Simulation summary

B1WC run on In2GaAl3Sb6 (space group P3m1, trigonal) finished: calculated width of the largest electronic gap close to EF = 0.808 eV, calculated energy of the lowest unoccupied state relative to the highest occupied state = 0.808 eV
hybrid DFT (HSE06) run on MgSc6Cu5(010) slab (space group Cmmm, orthorhombic), 20.8 Å film finished: E_vac − EF = 3.54 eV
hybrid DFT (HSE06) run on Pb2HgS2I2(010) slab (space group C2/m, monoclinic), 8.9 Å film finished: calculated electronic band gap = 3.05 eV
GAM run on ordered Ga0.2Al0.8P0.2As0.8(010) slab (space group Cm, monoclinic), 4.0 Å film finished: E_vac − E_VBM = 5.55 eV
DFT (PBEsol) run on Fe7Co (space group I4/mmm, tetragonal), neutral Co vacancy, 32-atom cell, Co-rich finished: ΔEf = 2.49 eV
MS-PBEl run on Ag3Cu2 (space group P4mm, tetragonal) finished: mean density of states in a window of roughly ±0.2 eV centred on EF = 0.300 states/eV per atom
MACE-MPA-0 (machine-learned potential) run on Ni2AgAl3 (space group P4/mmm, tetragonal), neutral Al vacancy (8-fold site), 24-atom cell, from the pure elements finished: ΔEf = 2.41 eV
r2SCAN+D3(BJ) run on PdZrMoSe6 (space group Cm, monoclinic), freestanding sheet, 1 layer finished: formation energy = -0.65 eV/atom
PET-MAD-S 1.6 (machine-learned potential) run on CaScSe2(100) slab (space group P4/nmm, tetragonal), 9.9 Å film finished: specific surface energy = 0.87 J/m2
BEEF-vdW run on FrLuSe2, (11-20) film, about 8 Å thick (on the ordered crystal's own axes), with Rb for the outermost Fr finished: calculated Eg^dir = 1.829 eV
hybrid DFT (HSE06) run on Co3PdNi6(010) slab (space group P21/m, monoclinic), 7.0 Å film finished: total magnetic moment per atom = 1.15 Bohr magnetons per atom
DFT (r2SCAN) run on Au5Ag (space group P4/mmm) finished: a = 2.923 Å, unit cell dimension c = 12.27 Å